DFT results

CN adsorbed on the Si-terminated 3C-SiC(111) surface at a strain of −1%
functional: DFT (PBEsol)
remark: counted from the hydrogen-terminated face
induced surface stress Δσs: -3.16 N/m

silicon (111) surface strained by +1% with bromine, chlorine and fluorine each occupying a third of the sites
functional: VASP (PBE)
remark: counted from the hydrogen-terminated face
induced surface stress Δσs: -0.224 N/m